DFT results

formula; case; functional; remark; result
slab model of the orthorhombic Pca21 ZrO2 (110) surface (free-standing, 8 cation layers); polar c axis, 2×1 supercell, clean surfaces; r2SCAN+rVV10; "not checked against measurements; the k-mesh can miss a band edge"; electron affinity E_vac − EC (bulk EC, avg. of both faces) 1.72 eV
slab model of the orthorhombic Pca21 HfO2 (011) surface (free-standing, 8 cation layers); top and bottom surfaces each with 3 adsorbed NH3 per 37 Å² cell, polar direction c; one-shot HSE06 on r2SCAN+rVV10 orbitals and geometries; "not checked against measurements; some molecules are loosely bound and turn easily; sensitive to the arrangement of H; the k-mesh can miss a band edge"; "bulk-referenced electron affinity (positive polarization face) -0.83 eV; electron affinity χ of the negatively poled surface, referenced to the bulk conduction band minimum 0.35 eV"
slab model of the tetragonal Hf0.5Zr0.5O2 (001) surface (P42/nmc, free-standing, 2 cation layers); indexed on a 3.6 × 3.6 × 5.2 Å cell, Hf and Zr in alternate planes, in-plane lattice relaxed, with areas as cut, bare, held to its symmetry; HSE06 on r2SCAN+rVV10 geometries; "not checked against measurements; keeps its phase only while its symmetry is held; the k-mesh can miss a band edge"; electron affinity E_vac − EC (bulk EC, avg. of both faces) 2.80 eV
free-standing SnO2 in the rutile structure (P42/mnm, (110) slab, thickness = 4 cation layers); 2×1 periodicity, 2 × (oxygen exchanged for NH) on each of the two faces per 43 Å² cell; one-shot HSE06 on r2SCAN+rVV10 orbitals and geometries; "not checked against measurements; sensitive to the arrangement of H; a one-shot gap may be too wide; the k-mesh can miss a band edge"; electron affinity E_vac − EC (bulk EC, avg. of both faces) 4.66 eV
free-standing TiO2 in the rutile structure (P42/mnm, (001) slab, thickness = 10 cation layers); uncapped, biaxial strain: +2%; one-shot HSE06 on r2SCAN+rVV10 orbitals and geometries; "not checked against measurements; one-shot gaps come out too wide in this compound; the k-mesh can miss a band edge"; "EEA from the bulk CB edge on the high-vacuum-level side of the film 2.80 eV; Eea relative to the bulk conduction-band edge (face with the lower vacuum energy) 2.76 eV"